First-principles data

- α-cristobalite SiO2(101) surface with 4.9 single silanol groups/nm², reaction O-H* + Si(OEt)4 + MeNH2 → O-Si(OEt)3* + EtOH + MeNH2 (first ligand exchange), in-plane supercell area of 1.63 nm²: r2SCAN+rVV10 zero-point correction to the barrier height measured from the adsorbed reactants 0.02 eV, zero-point energy of the transition state relative to that of the isolated reactants 0.10 eV, zero-point correction to the co-adsorption energy of both molecules before reaction 0.09 eV, zero-point energy correction to the reaction energy (separated reactants to separated products) 0.00 eV
- germanium (100)-(2×1) whose dimers each hold one SH and one hydrogen, with all SH on the same side of the row, etch step (*Ge)2(*GeH)Ge(SH) + H2O(g) + H2O(g) → (*Ge)2Ge(OH)(SH) + *GeH2 + H2O(g) (H2O breaking the Ge-Ge dimer bond, with a second H2O as the proton's relay), the site Ge atom begins bonded to S at 2.26 Å and to Ge at 2.45, 2.46, 2.50 Å, 1.28 nm² lateral cell: r2SCAN+rVV10 zero-point energy correction to the activation barrier, relative to the adsorbed state -0.04 eV, zero-point correction to the apparent activation barrier, measured from the separated reactants 0.15 eV, zero-point vibrational energy correction to the coadsorption energy of both reactants before reaction 0.19 eV, zero-point energy correction to the reaction energy, from separated reactants to separated products -0.01 eV
- H-covered InN(0001), reaction AlCl3(g) + H* → AlCl2* + HCl(g) (exchange with a surface group; the molecule's Cl atom bonds to the surface group's H atom, and the rest of the molecule stays on the surface) at a surface In atom, H on three top atoms in four, 1.30 nm² cell: r2SCAN+rVV10 ΔZPE‡ (transition state minus adsorbed state) -0.07 eV, ΔZPE of the transition state relative to the separated reactants -0.02 eV, ΔE_ZPE of adsorption, prior to reaction 0.05 eV, zero-point energy correction to the reaction energy from the separated reactants to the separated products 0.01 eV
- otherwise H-covered 3C-SiC(001)-2×1, reaction C2H2(g) → C2H2* (addition to dangling bonds; one C atom bonds to the bare site) at a bare Si atom, a neighbouring Si bears H, 1.52 nm² cell: r2SCAN+rVV10 ΔZPE‡ (transition state minus adsorbed state) -0.02 eV, ΔZPE of the transition state relative to the separated reactants 0.00 eV, ΔE_ZPE of adsorption, prior to reaction 0.02 eV, change in the product's energy relative to the separated reactants on including ZPE 0.06 eV
- clean m-ZrO2(001), etch step SF6(g) → F (on 2 Zr) + SF5 (on 1 O and 1 Zr) (SF6 breaking its S-F bond), surface area of 1.07 nm² per cell: r2SCAN+rVV10 (remark: the surface is metastable, as it has a lower form) zero-point energy correction to the activation barrier, relative to the adsorbed state -0.12 eV, zero-point correction to the apparent activation barrier, measured from the separated reactants -0.11 eV, zero-point vibrational energy correction to the adsorption energy before reaction 0.02 eV, zero-point correction to ΔEr, infinitely separated reactants to product 0.01 eV
- Ta(110) with a terrace F coverage of 7.3 nm⁻², etch step *TaF3 + *F → TaF4(g) (the Ta is an adatom, and takes F from the terrace), surface area of 1.23 nm² per cell: r2SCAN+rVV10 ZPE correction to Ea, referenced to the start of the path 0.00 eV
- β-phase Si3N4(0001) at coverages of 6.0 NH2 nm⁻² and 6.0 NH nm⁻², reaction N-Zr(NEtMe)3* + NH3 + NH3 → N-Zr(NH2)(NEtMe)2* + HNEtMe + NH3 (co-reactant's ligand exchange; following N-H* + Zr(NEtMe)4 → N-Zr(NEtMe)3* + HNEtMe; the grafted Zr is bonded to one NH and one NH2 of the surface), in-plane supercell area of 1.50 nm²: r2SCAN+rVV10 zero-point correction to the barrier height measured from the adsorbed reactants -0.20 eV, zero-point energy of the transition state relative to that of the isolated reactants -0.02 eV, zero-point energy correction to the reaction energy (separated reactants to separated products) 0.07 eV
- hydroxylated rutile SnO2(110) with terminal OH at 4.7 nm⁻² and bridging OH at 4.7 nm⁻², reaction O-H* + In(acac)3 → O-In(acac)2* + Hacac (first ligand exchange), A = 1.29 nm² per surface cell: r2SCAN+rVV10 (remark: crowded by its periodic images; sensitive to the slab's thickness; the saddle may be that of another motion) ΔZPE‡ (transition state minus adsorbed state) -0.02 eV, ΔZPE of the transition state relative to the separated reactants -0.03 eV
- Si0.5Ge0.5(100)-(2×1) with its dimer atoms each bearing one Cl, etch step (*Si)SiCl3 + H(g) → *Si• + SiHCl3(g) (H• breaking the last Si-Si back bond; once the site has reacted with 2 Cl2), initial bonded neighbors of one Si at the site: Cl 2.05 Å, Cl 2.06 Å, Cl 2.06 Å, Si 2.46 Å, 1.22 nm² slab cell: r2SCAN+rVV10 (remark: includes the strain of a crowded layer; one random arrangement of the alloy; the saddle covers only part of the step) zero-point energy correction to the activation barrier, relative to the adsorbed state 0.03 eV, zero-point correction to the apparent activation barrier, measured from the separated reactants 0.06 eV
- otherwise clean AlN(10-10) surface, reaction GeH4(g) + NH2* → NH(GeH3)* + H2(g) (exchange with a surface group; the molecule's Ge atom gives one of its own H atoms to the leaving group, and takes the surface's) at a surface Al atom, neighbouring N atom carrying H, lateral cell area 1.23 nm²: r2SCAN+rVV10 (remark: the reference surface relaxed to a lower form; the surface rearranged as it relaxed) zero-point correction to the activation barrier from an intermediate -0.21 eV, ΔZPE of the transition state relative to the separated reactants -0.15 eV, ΔE_ZPE of adsorption, prior to reaction 0.04 eV, zero-point energy correction to the reaction energy from the separated reactants to the separated products -0.20 eV
- Si(100)(2×1) with two H atoms per dimer (one on each Si), etch step (*Si)2(*SiH)Si• + CH3F(g) → (*Si)2(*SiH)SiF + CH3(g) (the dangling bond taking F from CH3F), simulation cell of 1.18 nm²: r2SCAN+rVV10 ΔZPE‡ (relative to the adsorbed state) -0.08 eV, ZPE(TS) − ZPE(separated reactants) -0.05 eV, ΔZPE_ads (before reaction) 0.02 eV, zero-point energy correction to the reaction energy from separated reactants to separated products -0.18 eV